First-principles data

* a 2-atom Mo cluster on α-cristobalite SiO2(101) with 4.9 Cl per nm², lowest form found, unreacted with the surface: PBEsol (remark: the same calculation in r2SCAN+rVV10 missed its lab check; rests on an intact structure that is metastable against reacting with the surface) binding energy per atom against isolated adatoms (positive if bound) 2.32 eV, energy to detach one atom as an isolated adatom 4.63 eV, energy per atom relative to the bulk metal 4.70 eV, binding energy per atom against free atoms (positive if bound) 2.42 eV
* molybdenum (Im-3m), Br interstitial migration, at the energy maximum along the 3D migration pathway, Br 5-fold coordinated by Mo, host Mo pushed off regular sites: r2SCAN vibrational energy ħω of Br in the fixed host (lower of two modes across the path) 32 meV, vibrational energy ħω of Br in the fixed host (higher of two modes across the path) 40 meV
* amorphous Si3N4 with 4.3 NH2 and 4.3 NH per nm², tetrakis(dimethylamido)hafnium adsorbed on a full inhibitor layer of butanoic acid (bound by nPrCOOH + NH2* → C4H7O2* + NH3; 4.3 per nm²), less one molecule per cell,, 1.16 nm² cell, gas at 10 Pa: transition-state theory on rev-vdW-DF2//r²SCAN+rVV10 (remark: not checked against measurements; one patch of a glass that a learned potential made; the slab has a lower form; with estimated vibrations) log10 of the equilibrium fractional coverage by the intact molecule, ignoring reactions (250 °C) -9.7
* AlTiN2 (I41/amd), interstitial O (O_i), most stable site, O takes a site of N and pushes that atom out, O next to 2 Al and 3 Ti and 1 N, host N displaced off the lattice sites: r2SCAN (remark: rough, from a coarse k-mesh) relaxation volume 10.4 Å³
* Ta4N5 (I4/m), Cu migration by the interstitial mechanism: optB86b-vdW on r²SCAN geometries (remark: not checked against measurements; a lower path may be missing) migration barrier (along [001]) 4.44 eV, upper bound on the migration barrier (in all three dimensions) 4.87 eV, solution energy at the highest saddle (against bulk Cu) 6.84 eV
* tantalum(III) nitride (P-6m2), structure type WC, compressive load ∥ [2-1-10], other σ_ij = 0: r2SCAN true compressive stress (at 0.8% compressive strain) 4.88 GPa, true compressive stress (at 2% compressive strain) 12.9 GPa, true compressive stress (at 4% compressive strain) 28.2 GPa, true compressive stress (at 6% compressive strain) 45.7 GPa, true compressive stress (at 8% compressive strain) 65.1 GPa, true compressive stress (at 10% compressive strain) 87.3 GPa
* β-Ga2O3 (C2/m), interstitial C, charge +3, spin 1/2, about Cs symmetry, nucleus: O with 1 C at 1.37 Å and 2 Ga at 1.97 to 2.15 Å, 1.37 Å from the atom with the most spin, mean of 2 alike: r²SCAN on HSE06 geometries (remark: this charge is never the stable one; in a test radical the isotropic part was over 25% off the all-electron value) isotropic ¹⁷O hyperfine coupling a -37.9 MHz, axial ¹⁷O hyperfine coupling b (A∥ = a + 2b) -17.5 MHz
* product complex of the gas-phase reaction RuCp2 + SiH(OSiH3)3 → RuHCp + Si(OSiH3)3(cyclo[CHCHCHCHCH]), singlet; second reactant: a molecular model of a hydride; surface modeled: silica: ωB97M-V//ωB97X-D3(BJ) (remark: not checked against measurements) enthalpy at 298 K relative to the separated reactants 56.4 kJ/mol
* gaseous NiCl(cod), name: chloro(1,5-cyclooctadiene)nickel: ωB97M-V//ωB97X-D3(BJ) (remark: not checked against measurements; a ground state's spin is unsure) adiabatic ionization energy 7.36 eV
* diffusion of the Mo self-interstitial in bulk tetragonal MoSi2: r2SCAN (remark: this method missed its lab check) migration barrier 1.39 eV
* gas-phase oxygen transfer Ir(acac)(CO) + N2O → IrO(acac)(CO) + N2, acac: acetylacetonate: PBE0-D3(BJ)//ωB97X-D3(BJ) (remark: the same calculation in ωB97M-V missed its lab check on activation energies; strong spin-orbit coupling is left out) activation enthalpy at 298 K (from separated reactants, triplet path) 71.6 kJ/mol
* amorphous In-Ga-Zn-O (In:Ga:Zn = 1:3:6), Ga atom (bonded to 4 O; 3.88 Å from the defect) at interstitial H (charge -1; as a hydroxyl; nearest metals Zn at 2.3 Å, Zn at 2.4 Å, Ga at 2.4 Å, Zn at 2.7 Å and Zn at 2.9 Å): HSE06 on r²SCAN geometries (remark: such values missed their lab check; a learned potential made the glass; metals trap two of the electrons, and in HSE06 such forms are almost never as stable as charge +1) quadrupole coupling C_Q of ⁷¹Ga -12.4 MHz
* amorphous InGaZnO4, Zn atom (bonded to 4 O; 2.34 Å from the defect) at interstitial H (charge +1; as a hydroxyl; nearest metals Zn at 2.3 Å, In at 2.5 Å, Zn at 2.6 Å, Ga at 2.6 Å and Zn at 2.8 Å): HSE06 on r²SCAN geometries (remark: such values missed their lab check; a learned potential made the glass) quadrupole coupling C_Q of ⁶⁷Zn 31.2 MHz
* diamond cubic elemental silicon (Fd-3m), interstitial Ti (Ti_i), charge +2, spin 1, about C3v symmetry, nucleus: Ti with 10 Si at 2.48 to 2.81 Å, part of the defect and with the most spin: r²SCAN on HSE06 geometries (remark: not checked against measurements; rough, as it's sensitive to the k-mesh) quadrupole coupling eQVzz/h of ⁴⁷Ti 9.57 MHz
* gas-phase dissociative electron attachment e⁻ + Ni(acac) → Ni⁻ + acac, acac: acetylacetonato: PBE0-D3(BJ)//ωB97X-D3(BJ) (remark: not checked against measurements) thermochemical threshold energy at 0 K 2.90 eV
* L12 LuAl3: LAK (remark: not checked against measurements) product ρλ of resistivity and mean free path (constant mean free path) 13.3 ×10⁻¹⁶ Ω m²